DFT results

Calculations on the Mg2Al4B2O11 (110) surface (C2/c) with r2SCAN meta-GGA yield a surface energy of 1.3 J/m².
With r2SCAN meta-GGA, we obtain for the Co9GeSi2 (100) surface (Pmmn) a work function of 4.9 eV.
With QSGW with the vertex, we obtain for Na2Ba4(O2)5 (C2/m) a band gap by QSGW with the vertex of 6.48 eV and a least direct gap by QSGW with the vertex of 6.48 eV.
Calculations on Ca4ThB10C10 (P4/m) with r2SCAN meta-GGA yield a density of 3.84 g/cm³, an energy above competing phases of 0 meV/atom, a cohesive energy of 6.53 eV/atom and a states at Fermi level of 0.12 per eV per atom.
Calculations on pyrochlore Hg2Nb2O7 with DFT (PBEsol) yield a volume of 13 Å³ per atom.
With r2SCAN+rVV10, with faces that a learned potential relaxed and DFT didn't, we obtain for TlIn3P4 (P-43m) a formation energy of a 5 nm particle, from slabs that a learned potential relaxed and DFT didn't of -0.041 eV per atom.
Calculations on Ba4As2Te (Cc) with r2SCAN+rVV10 yield a magnetic moment of 0.0 μB per atom.
With r2SCAN meta-GGA, we obtain for Ca3Cu4MgN4 (P-4m2) a density of 4.39 g/cm³ and a cohesive energy of 4.15 eV/atom.
With HSE06 hybrid DFT, we obtain for Bi2Al4O9 (Pbam) a theoretical band gap of 4.2 eV.
Calculations on PdPtSe2 (P4_2/m) with r2SCAN meta-GGA yield a volume of 20 Å³ per atom.
With the study of adsorption in HSE06+D4 (starting from r2SCAN+rVV10's structures), we obtain for the (110) surface of ZnTe (F-43m) (slab: large) an adsorption energy of CO by HSE06+D4 of -0.35 eV.
Calculations on dysprosium orthoaluminate perovskite with r2SCAN+rVV10 (remark: 4f moments left out) yield a magnetic moment of 0.0 μB per atom.